First-principles data

At the PET-OMAD-S (machine-learned potential) level, ordered Sn$_{0.5}$Ge$_{0.5}$O$_{2}$ [P2/c, #13] shows a V/N of 11 Å3/atom. According to DFT-PBEsol, F6 Li3 W1 [Fm$\bar{3}$m, #225] has a formation energy of -2.2 eV/atom. At the MACE-MPA-0 (machine-learned potential) level, stishovite (SiO2) [P42/mnm] shows an energy per atom referenced to the I$\bar{4}$m2 structure of 178.0 meV/atom. According to MACE-MPA-0 (machine-learned potential), C2 Hf1 Si1 [P3m1, #156] (P3m1 order with 38% unlike pairs) has an E$_{rel}$ (reference: P3m1 ordering, 25% unlike pairs) of 52.53 meV/atom. At the GW (G₀W₀@PBEsol) level, zinc-blende AlAs [F$\bar{4}$3m, #216] shows a theoretical minimum direct band gap of 2.924 eV. In experiments on AlAs (F-43m), the smallest direct gap is 3.0 eV (zincblende). According to DFT-r2SCAN, face-centered cubic Pt has a compression modulus of 272 GPa. Experiment gives it a bulk modulus of 280 GPa (polycrystal, annealed, commercial purity). At the DFT-r2SCAN level, ZrMoN2 [P3m1] (+2.25% shear strain between [0001] and [1-100]) shows an electronic density of states near the Fermi level (within about 0.4 eV) of 0.408 states/eV per atom, a strain energy E$_{s}$ of 3.712 meV/atom and a shear stress σ$_{s}$ of 4.636 GPa. At the rSCAN level, Te [Pm$\bar{3}$m, #221] (-3% uniaxial strain along [110]) shows an electronic density of states near the Fermi level (within about 0.2 eV) of 0.554 states/eV per atom, an average Fermi velocity of 15.69 10⁵ m/s and a σ$_{uniaxial}$ (tensile > 0) of -0.544 GPa. At the DFT-PBEsol level, Al1 In1 O3 [R$\bar{3}$c, #167] shows a theoretical band gap of 2.1 eV. At the optB88-vdW level, S1 Se1 Ta1 [P$\bar{6}$m2, #187] (at 1 GPa) shows a theoretical band gap of 0.0 eV. As measured, S1 Se1 Ta1 (phase not stated) at ambient pressure has a band gap of 0 eV (a metal, no gap). At the DFT-PBEsol level, Si2 Sn1 [P$\bar{3}$m1, #164] shows a V/N of 25 Å3/atom. According to optB88-vdW, Au1 Cs1 [Pm$\bar{3}$m, #221] (-0.75% uniaxial strain along [111]) has a directionally averaged hole effective mass (harmonic mean) of 0.165 m₀, a strain energy E$_{s}$ of 0.233 meV/atom and a σ$_{uniaxial}$ (tensile > 0) of -0.281 GPa.